Compound & Space group & Method & Alloy formation enthalpy from the Pm parent compounds GeSn$_{3}$Si$_{2}$N$_{8}$ and GeHf$_{3}$Si$_{2}$N$_{8}$ [meV atom⁻¹] \\
\hline
ordered Ge$_{0.5}$Sn$_{0.5}$SiHfN$_{4}$ & Pm & PBE & -4.394 \\